DFT results

HSE06 hybrid DFT gives the (001) face of W$_{3}$GaAl$_{3}$Ge$_{2}$ (C2) (d$_{slab}$ = 20.0 Å) (remark: doubtful: it includes the strain energy of another functional's geometry) an E$_{surf}$ of 2.14 J/m^2.
HSE06 hybrid DFT gives the (110) face of Mg$_{3}$La$_{4}$Ge (P4/mmm) (d$_{slab}$ = 8.3 Å) a density of states within about 0.2 eV of the Fermi energy of 0.755 states/eV per atom.
HSE06 hybrid DFT gives Mn$_{2}$Pd$_{6}$Ag (C2/m) (remark: not the ground state) a density of states within about 0.2 eV of the Fermi energy of 0.270 states/eV per atom, a spin polarization ratio near the Fermi energy of -20.95 % and a highest spin moment of any atom of 4.508 μ_B.
r2SCAN meta-GGA predicts that an In$_\text{Sn}$ center in La$_{2}$Pt$_{3}$Sn (P6$_{3}$/mmc) (1 of 6 replaced) has a density of states within about 0.4 eV of the Fermi energy of 0.670 states/eV per atom.
DFT-LDA predicts that the (110) face of ScTiCo$_{2}$ (Fm$\bar{3}$m) (d$_{slab}$ = 8.5 Å) has a net spin moment of 0.00 μB/atom.
r2SCAN meta-GGA predicts that Pb substituting for Ag in Ba2SrAg6 (P6/mmm) (16.7% Pb) has a unit-cell parameter a of 8.489 Å, a unit-cell parameter c of 4.293 Å, an average distance from the dopant site to its 3 nearest neighbors of 2.894 Å and a volumetric strain based on volume per atom of 4.263 %.
DFT-LDA gives the (111) surface of Mg6In2N (Fm-3m) (10.2 Å film) a workfunction of 4.05 eV.
vdW-DF-cx gives a slab cut parallel to the (001) plane of SrMgZn (slab thickness of about 8 Å, indexed in the ordered cell, Sr atoms nearest the surface replaced with Ba) a workfunction of 0.23 eV.
DFT (PBEsol) predicts that Ca3SeC3 (P-6m2) (remark: without LO-TO splitting) has a highest optical phonon frequency at Γ of 1726 cm-1.
r2SCAN meta-GGA predicts that TiTaCN (R3m) has a unit-cell parameter a of 3.086 Å, a unit-cell parameter c of 15.20 Å, a ρ of 10.13 g/cm3, an average distance from each atom to its closest neighbor of 2.164 Å and a separation of the closest pair of atoms of 2.132 Å.
DFT-LDA predicts that Cu$_{4}$Cd$_{2}$TiSnSe$_{4}$Te$_{4}$ (Amm2) (remark: doubtful: it includes the strain energy of another functional's geometry) has a ΔE$_{f}$ of -0.28 eV/atom.
DFT (PBEsol) predicts that Zr2Ti4TaMoGe4 (I4mm, No. 107) has a density of states within about 0.4 eV of the Fermi energy of 0.716 states/eV per atom, a G$_{VRH}$ of 62.84 GPa, a VRH Young's modulus of 166.5 GPa, a maximum zone-centre vibrational frequency of the computational cell of 357.8 cm-1, a mixing energy relative to ZrTi$_{2}$TaGe$_{2}$ and ZrTi$_{2}$MoGe$_{2}$ in the P4mm structure of 3.676 meV per atom and a Hill-averaged Poisson ratio of 0.325.
DFT (PBEsol) predicts that Ni substituting for Pd in Co3PdN (Pm-3m) (1 in 8) has a ΔE$_{sub}$ of 0.22 eV.
N12 gives the (010) face of Na$_{2}$CN$_{2}$ (C2/m) (d$_{slab}$ = 19.8 Å) an EA of 1.43 eV.
r2SCAN meta-GGA gives the (100) face of NbRhPtCu (I$\bar{4}$m2) (d$_{slab}$ = 5.9 Å) a density of states within about 0.2 eV of the Fermi energy of 1.061 states/eV per atom.
MACE-MPA-0 (machine-learned potential) gives Pd2AgZn (P4/mmm) a ΔE$_{f}$ of -0.35 eV/atom.